First-principles data

| Compound | Space group | System | Method | Result | observed |
|---|---|---|---|---|---|
| BaSi2 | Fddd | - | PBEsol | unit cell dimension a 6.513 Å; unit cell dimension b 6.511 Å; cell parameter along the c axis 14.08 Å; mass density 4.303 g cm⁻³; average nearest-neighbor distance 2.657 Å; average bond length from Si to its 3 closest atoms 2.505 Å | BaSi2 (orthorhombic BaSi2 type, Pnma): density 3.54 g/cm³ |
| Ta2O5 | Cmmm | - | PBEsol | unit cell dimension a 3.839 Å; unit cell dimension b 13.01 Å; cell parameter along the c axis 3.860 Å; mass density 7.613 g cm⁻³; average nearest-neighbor distance 1.933 Å; average bond length from Ta to its 6 closest atoms 1.988 Å | Ta2O5 (phase not stated): density 8.2 g/cm³ (given as specific gravity) |
| CuO2Zn | P3m1 | nitrogen-for-oxygen substitution (N(O)) (site 3 of 6), 1 in 18 | r2SCAN | unit cell dimension a 3.198 Å; cell parameter along the c axis 15.59 Å; ⟨d⟩ from the doped site to its 4 NNs 1.909 Å; volume change per atom -0.108 % | - |
| MoS4Ti | P-6m2 | indium-for-titanium substitution (In(Ti)), 1 in 4 | r2SCAN+D3(BJ) | unit cell dimension a 3.268 Å; cell parameter along the c axis 12.18 Å; ⟨d⟩ from the doped site to its 6 NNs 2.560 Å; volume change per atom 1.900 % | - |
| HfSe2Te2Ti | P3m1 | - | r2SCAN+D3(BJ) | unit cell dimension a 3.759 Å; cell parameter along the c axis 12.86 Å | - |
| Co2Si2Zr | I4/mmm | - | PBEsol | unit cell dimension a 3.702 Å; cell parameter along the c axis 9.587 Å; mass density 6.704 g cm⁻³; average nearest-neighbor distance 2.349 Å; shortest interatomic distance 2.220 Å | - |
| Ir3Pt | Pmmn | Au substituting for Pt, 25% Au | PBEsol | unit cell dimension a 2.738 Å; unit cell dimension b 3.848 Å; cell parameter along the c axis 10.95 Å; ⟨d⟩ from the doped site to its 12 NNs 2.755 Å; volume change per atom 0.746 % | - |
| S4SnTi | P-3m1 | phosphorus-for-sulfur substitution (P(S)) (next to 3 Ti), 1 in 16 | PBE+D3(BJ) | unit cell dimension a 3.538 Å; cell parameter along the c axis 11.08 Å; ⟨d⟩ from the doped site to its 3 NNs 2.469 Å; volume change per atom -1.993 % | - |
| SSe3TaW | P3m1 | - | r2SCAN+D3(BJ) | unit cell dimension a 3.340 Å; cell parameter along the c axis 12.81 Å | - |
| cotunnite (Cl2Pb) | Pnma | antimony-for-lead substitution (Sb(Pb)), 25% Sb | r2SCAN | unit cell dimension a 7.724 Å; unit cell dimension b 4.666 Å; cell parameter along the c axis 9.179 Å; ⟨d⟩ from the doped site to its 7 NNs 3.062 Å; volume change per atom 3.608 % | - |
| CGe3Si4 | Amm2 | - | PBE | unit cell dimension a 3.755 Å; unit cell dimension b 7.532 Å; cell parameter along the c axis 10.65 Å | - |
| GeO4Ti | Cmmm | - | PBEsol | unit cell dimension a 6.401 Å; unit cell dimension b 6.428 Å; cell parameter along the c axis 2.891 Å | - |